Computed values

Task: estimate the LDA+SOC result for fluorite-type PtSn2 in Fm-3m.
Answer: density of states within about 0.4 eV of the Fermi level 0.400 states/eV per atom

Task: estimate the HSE06 hybrid DFT result for Ni6TiSi3Ge in Amm2.
Answer: density of states within about 0.4 eV of the Fermi level 0.364 states/eV per atom and energy of mixing from Ni6TiGe4 and Ni6TiSi4 in the P-6m2 structure -4.069 meV/atom

Q: What does GGA-PBEsol give for a neutral Ag vacancy (site 1 of 4) in Au4Ag7Sb in C2/m (periodic cell with 36 atoms)?
A: The density of states within about 0.4 eV of the Fermi level is 0.264 states/eV per atom.

Q: What does MS-B86bl give for a Cu dopant on a Cr site in Cr2Ir in Fd-3m (substitution level 1/16)?
A: The density of states within about 0.4 eV of the Fermi level is 0.762 states/eV per atom.

Q: What does r2SCAN-L give for a neutral Sc vacancy in MgScPd4Ga2 in R-3m (periodic cell with 32 atoms)?
A: The density of states within about 0.4 eV of the Fermi level is 0.471 states/eV per atom.

Q: What does rVV10 give for a Pb dopant on a Zr site in CdI2-type ZrTe2 (with 5.56% lead)?
A: The density of states within about 0.4 eV of the Fermi level is 0.347 states/eV per atom.

Q: What does optB88-vdW give for a Br dopant on a Se site (site 1 of 4) in TaSe2 in P-6m2 (substitution level 1/24)?
A: The density of states within about 0.4 eV of the Fermi level is 0.644 states/eV per atom.

Q: What does r2SCAN meta-GGA give for Ti2OF5 in Imm2?
A: The density of states within about 0.4 eV of the Fermi level is 0.380 states/eV per atom, the spin polarisation near the Fermi level is 89.27 % and the largest spin moment on one atom is 0.394 μB.